Computed values

At the r2SCAN level, the (101) surface of HoZn3 (Pnma) (ending in HoZn over Zn) shows a surface energy of 1.5 J/m².